Simulation summary

1. RhCuCo4Ti2 (P4/mmm), 1/1 superlattice: r²SCAN (remark: doubtful) isotropic aggregate VS 3.314 km/s, elastic-constant Debye temperature TD 477.8 K
2. NbMoAs2 (Imm2), 1 + 1 superlattice: GGA-PBEsol isotropic aggregate VS 3.462 km/s, elastic-constant Debye temperature TD 451.1 K
3. ZnMgC (F-43m), 1/1 superlattice: PBEsol+D3 isotropic aggregate VS 4.401 km/s, elastic-constant Debye temperature TD 634.9 K
4. CaSrGe2N2 (P4mm), 1/1 superlattice: optB88-vdW isotropic aggregate VS 2.897 km/s, elastic-constant Debye temperature TD 365.9 K
5. Ta2Ti2WRu3 (P4mm), 2 + 2 superlattice: GGA-PBEsol isotropic aggregate VS 2.668 km/s, elastic-constant Debye temperature TD 359.9 K
6. TaCoMo (Imma), 1 + 1 superlattice: r²SCAN isotropic aggregate VS 2.690 km/s, elastic-constant Debye temperature TD 367.6 K
7. CoScB2 (Amm2): HSE (remark: doubtful: it relaxed to a cell whose proportions differ from the given one's by over 8%) isotropic aggregate VS 4.068 km/s, elastic-constant Debye temperature TD 596.8 K
8. SnCo2Mn (P4/mmm): r²SCAN isotropic aggregate VS 3.126 km/s, elastic-constant Debye temperature TD 436.4 K
9. Ti3SnN (Cmcm): GGA-PBEsol isotropic aggregate VS 3.386 km/s, elastic-constant Debye temperature TD 460.1 K
10. CuPdTe2Se2 (P2/m), 1/1 superlattice: GGA-PBEsol isotropic aggregate VS 1.907 km/s, elastic-constant Debye temperature TD 230.9 K
11. Ga4Se4TeS (Pmm2), 2/2 superlattice: GGA-PBEsol isotropic aggregate VS 1.838 km/s, elastic-constant Debye temperature TD 200.5 K
12. CsKBa2Sb2 (P-3m1), 1 + 1 superlattice: HSEsol isotropic aggregate VS 1.793 km/s, elastic-constant Debye temperature TD 174.3 K
13. ZrVPt4Ga2 (P-6m2), 1 + 1 superlattice: r²SCAN isotropic aggregate VS 1.887 km/s, elastic-constant Debye temperature TD 250.3 K
14. rutile GeO2 (P42/mnm): r²SCAN isotropic aggregate VS 4.951 km/s, elastic-constant Debye temperature TD 777.0 K [measured: transverse speed of sound = 4.9 km/s (rutile, 298 K), Debye temperature = 870 K (tetragonal)]
15. Ga2ZnMgTi2 (P-6m2), 1/1 superlattice: GGA-PBEsol isotropic aggregate VS 3.562 km/s, elastic-constant Debye temperature TD 468.1 K
16. GdCsSe2 (R-3m): GGA-PBEsol isotropic aggregate VS 1.935 km/s, elastic-constant Debye temperature TD 201.8 K